Simulation summary

Formula  Space group  System  Functional  Result
Cu2Si2As2SeS  Pm  interstitial H  the study of a defect (r2SCAN, against HSE06's band edges)  defect formation energy E_f (E_F at midgap, most favorable chemical potentials) 1.58 eV
BeAl2SiN4  Pmn21  interstitial Co  the study of a defect (r2SCAN, against HSE06's band edges)  defect formation energy E_f (E_F at midgap, most favorable chemical potentials) 5.51 eV; formation energy of interstitial Co at mid-gap, referenced to elemental Co 5.51 eV
cubic Ag3VTe4 (silver vanadium telluride)  P-43m  interstitial H atom  the study of a defect (r2SCAN+rVV10, against HSE06's band edges)  defect formation energy E_f (E_F at midgap, most favorable chemical potentials) 1.40 eV
orthorhombic CaSnO3  -  interstitial H atom  the study of a defect (r2SCAN, against HSE06's band edges)  defect formation energy E_f (E_F at midgap, most favorable chemical potentials) 0.14 eV
rhombohedral Tm3AlO6 (thulium aluminum oxide)  R-3  interstitial Ru atom  the study of a defect (r2SCAN, against HSE06's band edges)  defect formation energy E_f (E_F at midgap, most favorable chemical potentials) 4.57 eV; formation energy of interstitial Ru at mid-gap, referenced to elemental Ru 4.57 eV
AgSi2P3  Cmc21  interstitial H  the study of a defect (r2SCAN+rVV10, against HSE06's band edges)  defect formation energy E_f (E_F at midgap, most favorable chemical potentials) 1.20 eV
tetragonal B2AsP  P-4m2  interstitial H atom  the study of a defect (r2SCAN, against HSE06's band edges)  defect formation energy E_f (E_F at midgap, most favorable chemical potentials) 2.99 eV
rhombohedral Ge3Ir2Te3  R-3  interstitial H atom  the study of a defect (r2SCAN+rVV10, against HSE06's band edges)  defect formation energy E_f (E_F at midgap, most favorable chemical potentials) 0.98 eV
hexagonal ordered In0.5Ga0.5Te  P6_3mc  interstitial H atom  the study of a defect (r2SCAN+rVV10, against HSE06's band edges)  defect formation energy E_f (E_F at midgap, most favorable chemical potentials) 1.44 eV
monoclinic Be13C5N2  C2  B dopant on a C site  the study of a defect (r2SCAN, against HSE06's band edges)  defect formation energy E_f (E_F at midgap, most favorable chemical potentials) 0.90 eV
antifluorite Be2C  -  interstitial H atom  the study of a defect (r2SCAN, against HSE06's band edges)  defect formation energy E_f (E_F at midgap, most favorable chemical potentials) 3.12 eV
rhombohedral Mg2TiGeO6  R3  interstitial F atom  the study of a defect (r2SCAN, against HSE06's band edges)  defect formation energy E_f (E_F at midgap, most favorable chemical potentials) 3.67 eV; formation energy of interstitial F at mid-gap, referenced to elemental F 0.47 eV
BeHgSi2As4  I-4  interstitial H  the study of a defect (r2SCAN+rVV10, against HSE06's band edges)  defect formation energy E_f (E_F at midgap, most favorable chemical potentials) 1.74 eV
monoclinic N2S3O2  C2/c  interstitial H atom  the study of a defect (r2SCAN+rVV10, against HSE06's band edges)  defect formation energy E_f (E_F at midgap, most favorable chemical potentials) 1.22 eV
orthorhombic Bi2TiO5 (bismuth titanium oxide)  Cmc2_1  In dopant on a Ti site  the study of a defect (r2SCAN, against HSE06's band edges, with one trapped carrier's self-interaction removed)  defect formation energy E_f (E_F at midgap, most favorable chemical potentials) 0.53 eV
Mg2SnSiP4  Pc  Al on Si's site  the study of a defect (r2SCAN+rVV10, against HSE06's band edges, with one trapped carrier's self-interaction removed)  defect formation energy E_f (E_F at midgap, most favorable chemical potentials) 0.49 eV
RhSnCl5  P21/c  In on Sn's site  the study of a defect (r2SCAN+rVV10, against HSE06's band edges)  defect formation energy E_f (E_F at midgap, most favorable chemical potentials) 1.33 eV
cubic GeS  P2_13  N dopant on a S site  the study of a defect (r2SCAN+rVV10, against HSE06's band edges, with one trapped carrier's self-interaction removed)  defect formation energy E_f (E_F at midgap, most favorable chemical potentials) 1.57 eV
MgGeO3 ilmenite  -  interstitial H atom  the study of a defect (r2SCAN, against HSE06's band edges, with one trapped carrier's self-interaction removed)  defect formation energy E_f (E_F at midgap, most favorable chemical potentials) 0.95 eV
rhombohedral BaSr3Te2Se2  R3m  Rb dopant on a Sr site  the study of a defect (r2SCAN, against HSE06's band edges, with one trapped carrier's self-interaction removed)  defect formation energy E_f (E_F at midgap, most favorable chemical potentials) 0.33 eV
monoclinic Ca3PbS4 (calcium lead sulfide)  P2_1/m  P dopant on a S site  the study of a defect (r2SCAN, against HSE06's band edges, with one trapped carrier's self-interaction removed)  defect formation energy E_f (E_F at midgap, most favorable chemical potentials) 0.62 eV
trigonal Li2Ca2Sn2Te5 (lithium calcium tin telluride)  P-3m1  interstitial H atom  the study of a defect (r2SCAN, against HSE06's band edges)  defect formation energy E_f (E_F at midgap, most favorable chemical potentials) 1.70 eV
rhombohedral ordered CaSe0.5S0.5  R-3m  P dopant on a S site  the study of a defect (r2SCAN+rVV10, against HSE06's band edges)  defect formation energy E_f (E_F at midgap, most favorable chemical potentials) 0.66 eV
orthorhombic CsLaZnTe3 (cesium lanthanum zinc telluride)  Cmcm  Cu dopant on a Zn site  the study of a defect (r2SCAN, against HSE06's band edges, with one trapped carrier's self-interaction removed)  defect formation energy E_f (E_F at midgap, most favorable chemical potentials) -0.11 eV
orthorhombic RbCuHfS3 (rubidium copper hafnium sulfide)  Cmcm  interstitial H atom  the study of a defect (r2SCAN, against HSE06's band edges)  defect formation energy E_f (E_F at midgap, most favorable chemical potentials) 1.75 eV; formation energy of H_i⁺ at the VBM 0.92 eV
Ba2HfGeO6  Fm-3m  K on Ba's site  the study of a defect (r2SCAN, against HSE06's band edges, with one trapped carrier's self-interaction removed)  defect formation energy E_f (E_F at midgap, most favorable chemical potentials) -0.70 eV
Th2O2TeS  P4/nmm  interstitial H  the study of a defect (r2SCAN+rVV10, against HSE06's band edges)  defect formation energy E_f (E_F at midgap, most favorable chemical potentials) 1.43 eV
orthorhombic ordered Ga0.2Al0.8Sb  Cmc2_1  interstitial H atom  the study of a defect (r2SCAN+rVV10, against HSE06's band edges)  defect formation energy E_f (E_F at midgap, most favorable chemical potentials) 1.59 eV
triclinic Li4Mg3Zn9In4S20  P1  P dopant on a S site  the study of a defect (r2SCAN+rVV10, against HSE06's band edges)  defect formation energy E_f (E_F at midgap, most favorable chemical potentials) 1.40 eV
orthorhombic Cs2Zn3Te2S2  Ima2  P dopant on a S site  the study of a defect (r2SCAN, against HSE06's band edges)  defect formation energy E_f (E_F at midgap, most favorable chemical potentials) 0.44 eV
cubic Mg3WN4 (magnesium tungsten nitride)  I-43m  interstitial Cu atom  the study of a defect (r2SCAN, against HSE06's band edges)  defect formation energy E_f (E_F at midgap, most favorable chemical potentials) 3.75 eV; formation energy of interstitial Cu at mid-gap, referenced to elemental Cu 3.75 eV
Ba3Ga4O9  P-1  interstitial Cu  the study of a defect (r2SCAN, against HSE06's band edges)  defect formation energy E_f (E_F at midgap, most favorable chemical potentials) 0.70 eV; formation energy of interstitial Cu at mid-gap, referenced to elemental Cu 0.70 eV